- single Ir dopant replacing a host atom 4.5 Å under the Ti(0001) surface: rev-vdW-DF2 (remark: magnetic, but relaxed without spin) height of Ir above the clean surface's top atoms -4.55 Å, displacement of Ir from the lattice site 0.03 Å, distance from Ir to the nearest Ti 2.74 Å, Bader charge of Ir -2.53 e, largest displacement of a host atom 0.33 Å
- single Ir-for-Si substitution 0.7 Å under the mixed Si–Ti termination of TiSi(210), axes b < c < a: rev-vdW-DF2 height of Ir above the clean surface's top atoms -0.80 Å, displacement of Ir from the lattice site 0.14 Å, distance from Ir to the nearest Ti 2.44 Å, distance from Ir to the nearest Si 2.45 Å, Bader charge of Ir -1.89 e, largest displacement of a host atom 0.09 Å
- Ir in place of one Si atom 4.4 Å below the Si-terminated tetragonal WSi2(112) surface: rev-vdW-DF2 height of Ir above the clean surface's top atoms -4.23 Å, displacement of Ir from the lattice site 0.22 Å, distance from Ir to the nearest Si 2.54 Å, distance from Ir to the nearest W 2.55 Å, Bader charge of Ir -0.99 e, largest displacement of a host atom 0.26 Å